{"compound": "B1 common salt(110) surface", "system": "slab thickness = 16.1 Å", "method": "MS2", "remark": "doubtful: it includes the strain energy of another functional's geometry", "surface formation energy [J/m2]": 0.35, "experiment": "NaCl (Fm-3m): surface energy = 0.3 J/m² (experimental)"}
{"compound": "trigonal InGaAlAs3(11-20) surface", "space_group": "P3m1", "system": "slab thickness = 8.3 Å", "method": "DFT-PBE", "surface formation energy [J/m2]": 0.51}
{"compound": "CuTlSe2", "space_group": "I-42d", "system": "(110) surface, 4.1 Å film", "method": "DFT-r2SCAN", "surface formation energy [J/m2]": 0.29}
{"compound": "orthorhombic IrPtGe2(010) surface", "space_group": "Pmn21", "system": "slab thickness = 11.0 Å", "method": "PET-MAD-S 1.6 (machine-learned potential)", "surface formation energy [J/m2]": 1.90}
{"compound": "NbCo2Al", "space_group": "P4/mmm", "system": "(110) surface, 7.8 Å film", "method": "DFT-r2SCAN", "surface formation energy [J/m2]": 2.59}
{"compound": "rhombohedral Sn2CGe(11-20) surface", "space_group": "R3m", "system": "slab thickness = 6.0 Å", "method": "DFT-PBE", "surface formation energy [J/m2]": 0.29}
{"compound": "AlB2-type CaGa2", "space_group": "P6/mmm", "system": "(11-20) surface, 10.8 Å film", "method": "DFT-PBE", "surface formation energy [J/m2]": 0.97}
{"compound": "RuPdSi4", "space_group": "R-3m", "system": "(11-20) surface, 4.0 Å film", "method": "PET-OMat-S (machine-learned potential)", "surface formation energy [J/m2]": 1.07}
{"compound": "rhombohedral HfTaSi2(11-20) surface", "space_group": "R-3m", "system": "slab thickness = 3.7 Å", "method": "PET-OMat-S (machine-learned potential)", "surface formation energy [J/m2]": 1.72}
{"compound": "orthorhombic CaCdS2O8(010) surface", "space_group": "Amm2", "system": "slab thickness = 3.5 Å", "method": "DFT-PBEsol", "surface formation energy [J/m2]": 0.34}
{"compound": "CoAuInBi", "space_group": "Pmn21", "system": "(010) surface, 14.2 Å film", "method": "PET-OMat-S (machine-learned potential)", "surface formation energy [J/m2]": 0.64}
{"compound": "tetragonal caesium lead bromide(100) surface", "space_group": "I4/mcm", "system": "slab thickness = 4.2 Å", "method": "PET-OMat-S (machine-learned potential)", "surface formation energy [J/m2]": 0.16}
{"compound": "tetragonal PbWS4(001) surface", "space_group": "I41/a", "system": "slab thickness = 15.5 Å", "method": "DFT (LDA)", "remark": "doubtful: it includes the strain energy of another functional's geometry", "surface formation energy [J/m2]": 0.28}
{"compound": "monoclinic ordered Mg0.25Cd0.75O(010) surface", "space_group": "Cm", "system": "slab thickness = 7.1 Å", "method": "DFT-r2SCAN", "remark": "doubtful: it includes the strain energy of another functional's geometry", "surface formation energy [J/m2]": 0.97}
{"compound": "orthorhombic Ni3Sn(100) surface", "space_group": "Pmmn", "system": "slab thickness = 8.4 Å", "method": "DFT (LDA)", "remark": "doubtful: it includes the strain energy of another functional's geometry", "surface formation energy [J/m2]": 1.89}
{"compound": "monoclinic cadmium pyrovanadate(110) surface", "space_group": "C2/m", "system": "slab thickness = 11.1 Å", "method": "PET-MAD-S 1.6 (machine-learned potential)", "surface formation energy [J/m2]": 0.54}
{"compound": "CaCd2C3N6", "space_group": "C2/m", "system": "(010) surface, 5.3 Å film", "method": "DFT-r2SCAN", "surface formation energy [J/m2]": 0.57}
{"compound": "PdPb2", "space_group": "I4/mcm", "system": "(101) surface, 11.3 Å film", "method": "DFT-PBE", "surface formation energy [J/m2]": 0.46}
{"compound": "hcp Ir", "space_group": "P63/mmc", "system": "(11-20) surface, 8.3 Å film", "method": "revPBE", "remark": "doubtful: it includes the strain energy of another functional's geometry", "surface formation energy [J/m2]": 2.56}
{"compound": "monoclinic ordered In0.75Ga0.25N(010) surface", "space_group": "Cm", "system": "slab thickness = 8.6 Å", "method": "WC", "remark": "doubtful: it includes the strain energy of another functional's geometry", "surface formation energy [J/m2]": 1.42}
{"compound": "collapsed tetragonal calcium iron arsenide(100) surface", "system": "slab thickness = 3.9 Å", "method": "DFT-PBEsol", "remark": "doubtful", "surface formation energy [J/m2]": 1.46}
{"compound": "rock-salt yttrium(III) nitride(110) surface", "system": "slab thickness = 6.9 Å", "method": "TPSS", "remark": "doubtful: it includes the strain energy of another functional's geometry", "surface formation energy [J/m2]": 2.19}
{"compound": "delta′-NbN", "space_group": "P63/mmc", "system": "(11-20) surface, 9.0 Å film", "method": "PET-MAD-S 1.6 (machine-learned potential)", "surface formation energy [J/m2]": 2.63}
{"compound": "monoclinic RuNiSi2(100) surface", "space_group": "P21", "system": "slab thickness = 13.7 Å", "method": "PET-OMat-S (machine-learned potential)", "surface formation energy [J/m2]": 2.28}
{"compound": "zinc-blende indium monoarsenide(110) surface", "system": "slab thickness = 8.8 Å", "method": "DFT-PBE", "surface formation energy [J/m2]": 0.44, "experiment": "surface energy = 0.43 J/m² (single crystal, (110) face, indentation)"}
{"compound": "α-lithium metaaluminate(11-20) surface", "space_group": "R-3m", "system": "slab thickness = 8.5 Å", "method": "MACE-MPA-0 (machine-learned potential)", "surface formation energy [J/m2]": 1.88}
{"compound": "tetragonal NbWC2(110) surface", "space_group": "P4/mmm", "system": "slab thickness = 6.6 Å", "method": "DFT-PBEsol", "surface formation energy [J/m2]": 1.63}
{"compound": "trigonal platinum dibismuthide(10-10) surface", "space_group": "P31m", "system": "slab thickness = 5.8 Å", "method": "MACE-MPA-0 (machine-learned potential)", "surface formation energy [J/m2]": 0.55}
{"compound": "orthorhombic AuCu2Sn(100) surface", "space_group": "Ama2", "system": "slab thickness = 6.7 Å", "method": "SevenNet-l3i5 (machine-learned potential)", "surface formation energy [J/m2]": 0.72}
{"compound": "tetragonal silicon ditelluride(110) surface", "space_group": "I-42d", "system": "slab thickness = 15.5 Å", "method": "PET-MAD-S 1.6 (machine-learned potential)", "surface formation energy [J/m2]": 0.44}
{"compound": "monoclinic MgZn2S3(010) surface", "space_group": "Cm", "system": "slab thickness = 11.5 Å", "method": "CHGNet 0.3.0 (machine-learned potential)", "surface formation energy [J/m2]": 0.40}
{"compound": "scheelite lanthanum orthoniobate(001) surface", "system": "slab thickness = 11.5 Å", "method": "DFT-PBEsol", "surface formation energy [J/m2]": 0.73}